## amorphous indium gallium zinc oxide with an atomic ratio of In:Ga:Zn = 3:2:1, O atom (bonded to 3 In and 1 Zn at 2.09 to 2.22 Å), melt-quench model no. 1, without defects
HSE06 on r2SCAN geometries results
remark: such values missed their lab check; a learned potential made the glass
¹⁷O quadrupolar coupling constant C_Q: 3.83 MHz

## amorphous In-Ga-Zn oxide (In:Ga:Zn = 3:1:2), O atom (bonded to 2 In and 2 Zn; 2.58 Å from the defect) at an O vacancy holding one H (charge +1; as H on metal; the missing O was bonded to 3 In and 1 Ga; nearest metals In at 2.0 Å, In at 2.2 Å, In at 2.3 Å, Ga at 2.8 Å and Zn at 3.2 Å)
HSE06 on r2SCAN geometries results
remark: such values missed their lab check; a learned potential made the glass
¹⁷O quadrupolar coupling constant C_Q: -1.67 MHz

## In-Ga-O in the amorphous phase (In:Ga at. ratio 3:1), O atom (bonded to 4 In at 2.18 to 2.31 Å) (the higher in coupling of 2 such), melt-quench model no. 2, without defects
r2SCAN with semicore states results
remark: such values missed their lab check; a learned potential made the glass
¹⁷O quadrupolar coupling constant C_Q: -2.60 MHz

## amorphous In-Ga-Zn oxide (In:Ga:Zn = 2:2:1), O atom (bonded to 2 In, 1 Ga and 1 Zn at 1.93 to 2.31 Å), defect-free, quenched sample 2
HSE06 on r2SCAN geometries results
remark: such values missed their lab check; a learned potential made the glass
¹⁷O quadrupolar coupling constant C_Q: -1.81 MHz

## amorphous indium gallium zinc oxide with an atomic ratio of In:Ga:Zn = 2:1:1, O atom (bonded to 1 In and 2 Ga; 3.35 Å from the defect) at an O vacancy (charge 0; the missing O was bonded to 2 Ga and 1 Zn; nearest metals Zn at 1.5 Å, Ga at 1.6 Å, Ga at 2.3 Å, Ga at 2.5 Å and Ga at 3.4 Å)
r²SCAN results
remark: such values missed their lab check; a learned potential made the glass
¹⁷O quadrupolar coupling constant C_Q: 3.87 MHz
quadrupole asymmetry parameter η: 0.64

## amorphous indium gallium zinc oxide with an atomic ratio of In:Ga:Zn = 2:3:1, O atom (bonded to 1 In and 2 Ga; 2.37 Å from the defect) at an O vacancy (charge +2; the missing O was bonded to 1 In and 2 Ga; nearest metals In at 2.1 Å, Ga at 2.3 Å, Ga at 2.5 Å, Ga at 2.6 Å and Ga at 3.5 Å)
LAK on r2SCAN geometries results
remark: such values missed their lab check; a learned potential made the glass
¹⁷O quadrupolar coupling constant C_Q: 5.27 MHz

## Ga-Zn-O in the amorphous phase (Ga:Zn at. ratio 5:1), O atom (bonded to 1 Ga and 2 Zn at 1.80 to 1.97 Å), melt-quench model no. 1, without defects
r²SCAN results
remark: such values missed their lab check; a learned potential made the glass
¹⁷O quadrupolar coupling constant C_Q: 4.56 MHz
quadrupole asymmetry parameter η: 0.88

## amorphous In2O3, O atom (bonded to 3 In; 1.71 Å from the defect) at interstitial H (charge +1; as a hydroxyl; nearest metals In at 2.6 Å, In at 2.7 Å, In at 2.8 Å, In at 2.9 Å and In at 3.1 Å)
LAK on r2SCAN geometries results
remark: such values missed their lab check; a learned potential made the glass
¹⁷O quadrupolar coupling constant C_Q: 2.78 MHz